Calculated properties

1. TiZnCd2In3 (C2/m): DFT-r2SCAN mean distance between the titanium site and the 12 closest atoms 3.007 Å
2. TiNi3 (P21/m): DFT-r2SCAN mean distance between the titanium site and the 12 closest atoms 2.539 Å